DFT results

| compound | method | remark | result |
|---|---|---|---|
| In$_{0.6875}$Ga$_{0.3125}$As$_{0.25}$P$_{0.75}$/In$_{x}$Al$_{1-x}$As (x = 0.875), coherently strained to (001)-oriented InP | HSE06 + SOC | - | electron barrier from the first layer into the second -0.244 eV; hole barrier from the first layer into the second -0.288 eV; computed first layer's gap 1.131 eV; computed second layer's gap 0.600 eV |
| tetragonal Hf$_{3}$Te$_{2}$(001) grown on cubic PbSe(110) | r²SCAN+rVV10 | this method failed a lab check: work of separation | work of separation 0.35 J/m² |
| interface between Nb$_{3}$Au$_{2}$ and AlN(10-10) | r²SCAN | - | interface energy 1.98 J/m² |
| cubic LaTe(100) grown on tetragonal AlGaAs$_{2}$(001) [zincblende (100)] | r²SCAN+rVV10 | - | shortest distance across 2.88 Å; interface dipole -1.26 eV |
| Pd(001) coating on orthorhombic perovskite-structured LaGaO$_{3}$(120) | r²SCAN+rVV10 | this method failed a lab check: a work of adhesion's change between two substrates | work of separation 1.37 J/m²; work of adhesion (at most twice the metal's surface energy) 1.37 J/m²; contact angle 110 degrees |
| cubic Y$_{2}$O$_{3}$(110) grown on orthorhombic GaO$_{2}$H(100) | r²SCAN+rVV10 | - | work of separation 1.03 J/m²; shortest distance across 0.97 Å; interface dipole -1.99 eV |
| Hf$_{0.5}$Mg$_{0.5}$O$_{0.91}$N$_{0.39}$ gate dielectric on 4H-SiC | dielectric-dependent PBE0 | a learned potential made the glass | computed insulator gap 4.357 eV |
| Ta(110) coating on orthorhombic perovskite-structured NaTaO$_{3}$(120) | r²SCAN+rVV10 | this method failed a lab check: a work of adhesion's change between two substrates | work of separation 1.97 J/m²; work of adhesion (at most twice the metal's surface energy) 1.97 J/m²; contact angle 108 degrees |
| P-3c1 Mg4Ta2O9(0001) on R-3 NiTiO3(0001) | r²SCAN+rVV10 with HSE06 band edges | - | valence offset (film less substrate) -0.95 eV; conduction offset (film less substrate) 0.78 eV |
| NaTaO$_{3}$/NaSbO$_{3}$, coherently strained to (001)-oriented NaSbO$_{3}$ | a dielectric-dependent hybrid + SOC | - | hole barrier from the first layer into the second 0.562 eV; computed first layer's gap 4.484 eV; computed second layer's gap 3.815 eV |
| CuZn(110) coating on N-terminated ε-Fe2N-structured Ta$_{2}$N(11−21) | r²SCAN+rVV10 | - | work of separation 2.03 J/m²; work of adhesion (at most twice the metal's surface energy) 2.03 J/m²; contact angle 75 degrees; spacing 1.49 Å |
| α-NdB$_{3}$O$_{6}$(10-1) grown on tetragonal SnF$_{4}$(001) | r²SCAN+rVV10 | - | work of separation 0.28 J/m²; shortest distance across 2.59 Å; interface dipole -0.48 eV |
| La(111) coating on rock salt-structured KCl(001) | r²SCAN+rVV10 | this method failed a lab check: a work of adhesion's change between two substrates | work of separation 0.44 J/m²; work of adhesion (at most twice the metal's surface energy) 0.44 J/m²; contact angle 119 degrees |
| interface between CoSi$_{2}$ and Si(111), with O segregated at the interface | r²SCAN | - | interface energy -0.58 J/m² |
| Co(0001) coating on monazite-structured LaPO$_{4}$(001) | r²SCAN+rVV10 | - | spacing 1.69 Å |
| tetragonal ThOTe(001) grown on tetragonal ThOS(001) | r²SCAN+rVV10 | - | work of separation 0.67 J/m²; shortest distance across 3.39 Å; interface dipole -0.33 eV |